Task: estimate the DFT-PBEsol result for P incorporated on the As sublattice (PAs) in chalcopyrite cadmium tin arsenide (1 in 20).
Answer: substitution energy 0.01 eV

Task: estimate the mBEEF result for Mo incorporated on the Fe sublattice (MoFe) in Heusler FeCo2Ge (1 in 8) (remark: doubtful: it includes the strain energy of another functional's geometry).
Answer: substitution energy 1.03 eV

Q: What does DFT-r2SCAN give for Sn incorporated on the Sb sublattice (SnSb) in SrMn2Sb2 (space group P-3m1) (1 in 12)?
A: The substitution energy is 1.29 eV.

Q: What does r2SCAN+D3(BJ)-ATM give for As incorporated on the P sublattice (AsP) (site 3 of 3) in In7NP6 (space group Cm) (1 in 12)?
A: The substitution energy is 0.03 eV.

Q: What does r2SCAN+rVV10+SOC give for Al substituting for Pt in Ca3Pt6PdB2 (space group C2/m) (1 in 18) (remark: doubtful: it includes the strain energy of another functional's geometry)?
A: The substitution energy is 0.41 eV.

Q: What does MACE-MPA-0+D3(BJ) (machine-learned potential) give for K incorporated on the Li sublattice (KLi) (site 2 of 2) in hexagonal lithium peroxide (space group P63/mmc) (1 in 16)?
A: The substitution energy is 3.63 eV.

Task: estimate the DFT-HSE06 result for Hf substituting for Nb in beta-Nb2C (space group P-31m) (1 in 18).
Answer: substitution energy 0.22 eV

Task: estimate the SevenNet-0 (machine-learned potential) result for Au incorporated on the Ti sublattice (AuTi) (site 2 of 2) in D024 TiPd3 (space group P63/mmc) (1 in 12).
Answer: substitution energy 1.75 eV

Q: What does DFT-PBEsol give for Cd incorporated on the Sn sublattice (CdSn) (next to 2 Ag, 1 Au and 3 Pd) in Pd3Au2AgSn6 (space group C2/m) (1 in 18)?
A: The substitution energy is 0.40 eV.

Q: What does DFT-PBEsol give for S substituting for O in CaCuO2 (space group P4/mmm) (1 in 16)?
A: The substitution energy is 3.01 eV.

Task: estimate the DFT-r2SCAN result for P incorporated on the As sublattice (PAs) in Cu3AsS4 (space group P-43m) (1 in 4).
Answer: substitution energy -0.45 eV

Q: What does DFT-HSE06 give for Si incorporated on the Al sublattice (SiAl) in HfNb2Al2 (space group P4/mbm) (1 in 12)?
A: The substitution energy is -1.45 eV.

Task: estimate the DFT-PBEsol result for Cl substituting for S in CsCuS (space group Cmcm) (1 in 12) (remark: doubtful).
Answer: substitution energy 1.14 eV

Q: What does DFT (LDA) give for Mn incorporated on the Ir sublattice (MnIr) in Mg4IrPtSn2 (space group P-6m2) (1 in 4) (remark: doubtful: it includes the strain energy of another functional's geometry)?
A: The substitution energy is 2.77 eV.

Task: estimate the DFT-r2SCAN result for Nb substituting for Pt in PtS (space group P42/mmc) (1 in 16).
Answer: substitution energy 0.79 eV

Q: What does DFT-HSE06 give for Ga incorporated on the In sublattice (GaIn) in ordered In0.4Al0.6Sb (space group Cm) (1 in 6) (remark: doubtful: it includes the strain energy of another functional's geometry)?
A: The substitution energy is -0.04 eV.